Computed values

crystal, space group, case, theory, remark, result
GdSn2V8SbO28, P-1, -, "a learned potential, harmonic, on a structure that the potential relaxed and DFT didn't", -, "lowest optical phonon at Γ (negative if imaginary) by a learned potential -23 cm⁻¹; highest phonon at Γ without the LO shift by a learned potential 1073 cm⁻¹; lowest phonon among the waves that double the cell (negative if imaginary) by a learned potential -57 cm⁻¹; most imaginary phonon (negative, or 0 if there is none) by a learned potential -57 cm⁻¹; top of the phonon spectrum by a learned potential 1076 cm⁻¹"
CaYAlO4, Aem2, -, r²SCAN, -, net magnetic moment 0.00 μB/atom
TaRe2C2, P63/mmc, -, r²SCAN, -, density 16.71 g/cm³; cohesive energy 7.83 eV/atom; states at Fermi level 0.319 per eV per atom
Cu2GaS3, Fdd2, (111) surface, r²SCAN, "on the CuS side of (111), with the saddle 0.26 eV below the gas", barrier to splitting gaseous H2O in r2SCAN 0.00 eV
Cs6InGaNb8W8O48, P1, -, r2SCAN+U, -, volume 15.8 Å³/atom
TbAu2TlAs2, P63/mmc, -, r²SCAN, -, density 10.38 g/cm³; energy above competing phases 67 meV/atom; states at Fermi level 0.22 per eV per atom
Li2CuO2, Immm, (101) surface, r2SCAN+U, -, surface energy 0.63 J/m2
CuAl3O6, Cm, -, r²SCAN, -, net magnetic moment 0.00 μB/atom
Hg8Cd7PdO16, P-1, (12-2) surface, r²SCAN, -, surface energy 0.35 J/m2
ZrCuGa, F-43m, -, r²SCAN, -, net magnetic moment 0.00 μB/atom
LiZr3Zn4, Im-3m, -, r²SCAN, the magnetic order is undecided, net magnetic moment 0.08 μB/atom
Sc2ZrNi2, C2/m, -, r²SCAN, -, volume 18.2 Å³/atom
KSrTiTaN4, P4/nmm, -, r²SCAN, -, formation energy -1.27 eV/atom
La4IrIn12, Im-3m, -, r²SCAN, -, density 8.05 g/cm³; energy above competing phases 1 meV/atom; cohesive energy 3.64 eV/atom; states at Fermi level 0.31 per eV per atom
CoAl3O6, R-3c, "(12-32)-oriented surface, spin-unpolarized", r2SCAN+U, -, surface energy 2.28 J/m2
ordered Hf0.25Zr0.75C, P-6m2, -, r²SCAN, -, volume 13.1 Å³/atom